compound & symmetry & case & functional & remark & result \\
\hline
free-standing monolayer 1H-MoS$_2$ with a 21.8°, S-S-bonded 5-7 tilt boundary and one adsorbed Ru atom & - & - & r²SCAN+rVV10 & this method missed its lab check & E$_{sheet}$ + E$_{free}$ atom − E$_{sheet}$+atom at the most stable site 6.82 eV; transition-state energy relative to the isolated atom, for passage through the sheet -5.33 eV; energy change on moving one Ru atom from the bulk to its most stable site -0.15 eV; relative energy of the pass-through transition state (zero: Ru atom in its bulk) 1.34 eV; lowest-energy-site energy with respect to an adatom on the pristine monolayer -3.97 eV; saddle-point energy for permeation through the sheet, relative to an adatom on the pristine sheet -2.48 eV \\
Cu & Fm-3m & Mo-H pair (Mo on Cu's site and interstitial H), 108-site supercell, 1.80 Å apart, sharing 3 host neighbours, H beside 3 Cu & PBEsol on rescaled r²SCAN geometries & not checked against measurements & pair binding energy (positive when binding is favorable) -0.015 eV \\
one Pd atom on free-standing graphene with a single C vacancy & - & - & r²SCAN+rVV10 & this method missed its lab check & E$_{sheet}$ + E$_{free}$ atom − E$_{sheet}$+atom at the most stable site 5.66 eV; transition-state energy relative to the isolated atom, for passage through the sheet -2.36 eV; energy change on moving one Pd atom from the bulk to its most stable site -1.22 eV; relative energy of the pass-through transition state (zero: Pd atom in its bulk) 2.08 eV; lowest-energy-site energy with respect to an adatom on the pristine monolayer -4.14 eV; saddle-point energy for permeation through the sheet, relative to an adatom on the pristine sheet -0.85 eV \\
single Au atom on freestanding 1H-TaS$_2$ monolayer with an S divacancy formed by removing the top and bottom S atoms of one column & - & - & RPBE on rev-vdW-DF2 geometries & the same calculation in r2SCAN+rVV10 missed its lab check & E$_{sheet}$ + E$_{free}$ atom − E$_{sheet}$+atom at the most stable site 3.01 eV; transition-state energy relative to the isolated atom, for passage through the sheet -1.66 eV; lowest-energy-site energy with respect to an adatom on the pristine monolayer -2.08 eV; saddle-point energy for permeation through the sheet, relative to an adatom on the pristine sheet -0.73 eV \\
one Rh atom on free-standing monolayer h-BN with a single B vacancy, at 4% biaxial tension & - & - & r²SCAN+rVV10 & this method missed its lab check & E$_{sheet}$ + E$_{free}$ atom − E$_{sheet}$+atom at the most stable site 8.51 eV; transition-state energy relative to the isolated atom, for passage through the sheet -6.99 eV; energy change on moving one Rh atom from the bulk to its most stable site -2.72 eV; relative energy of the pass-through transition state (zero: Rh atom in its bulk) -1.21 eV; lowest-energy-site energy with respect to an adatom on the pristine monolayer -7.20 eV; saddle-point energy for permeation through the sheet, relative to an adatom on the pristine sheet -5.68 eV \\
single Al atom on freestanding 1H-WSe$_2$ monolayer with an Se divacancy formed by removing the top and bottom Se atoms of one column & - & - & rev-vdW-DF2 on r²SCAN+rVV10 geometries & the same calculation in r2SCAN+rVV10 missed its lab check & E$_{sheet}$ + E$_{free}$ atom − E$_{sheet}$+atom at the most stable site 1.89 eV; transition-state energy relative to the isolated atom, for passage through the sheet -0.06 eV; lowest-energy-site energy with respect to an adatom on the pristine monolayer -1.00 eV; saddle-point energy for permeation through the sheet, relative to an adatom on the pristine sheet 0.83 eV \\
one Fe atom on suspended single-layer h-BN with a 21.8° tilt GB made of 5-7 rings, N-N bonded & - & - & rev-vdW-DF2 on r²SCAN+rVV10 geometries & the same calculation in r2SCAN+rVV10 missed its lab check & E$_{sheet}$ + E$_{free}$ atom − E$_{sheet}$+atom at the most stable site 1.80 eV; transition-state energy relative to the isolated atom, for passage through the sheet 0.47 eV; lowest-energy-site energy with respect to an adatom on the pristine monolayer -1.50 eV; saddle-point energy for permeation through the sheet, relative to an adatom on the pristine sheet 0.76 eV \\
one Ir atom adsorbed on a freestanding 1H-MoS$_2$ monolayer bearing one upper-surface V_S, at 4% biaxial tension & - & - & r²SCAN+rVV10 & this method missed its lab check & E$_{sheet}$ + E$_{free}$ atom − E$_{sheet}$+atom at the most stable site 5.99 eV; transition-state energy relative to the isolated atom, for passage through the sheet -3.69 eV; energy change on moving one Ir atom from the bulk to its most stable site 1.60 eV; relative energy of the pass-through transition state (zero: Ir atom in its bulk) 3.89 eV; lowest-energy-site energy with respect to an adatom on the pristine monolayer -2.52 eV; saddle-point energy for permeation through the sheet, relative to an adatom on the pristine sheet -0.23 eV \\